Computed values

When MoUB<sub>4</sub> in Cmmm is calculated with LDA (remark: doubtful), the largest single-site spin moment (m<sub>max</sub>) is 0.000 μ_B.
When MnMg<sub>2</sub>IBr<sub>5</sub> in Cm is calculated with SCAN+rVV10, the net magnetization is 0.56 μ_B/atom.
When a Si<sub>Al</sub> center in Al<sub>4</sub>Fe<sub>7</sub>Ge<sub>6</sub> in Im-3m (site fraction 1/8) is calculated with BEEF-vdW, the D(E) averaged from about 0.4 eV below to about 0.4 eV above E<sub>F</sub> is 0.567 states/eV per atom, the electron spin polarization in an energy window around E<sub>F</sub> is -60.91 %, the cell spin magnetic moment is 16.59 μ_B and the largest single-site spin moment (m<sub>max</sub>) is 1.694 μ_B.
When a (100)-oriented Bi<sub>2</sub>MgBa<sub>2</sub> surface in Cmc2<sub>1</sub> (film 5.0 angstroms in thickness) is calculated with r2SCAN, the IP is 2.76 eV.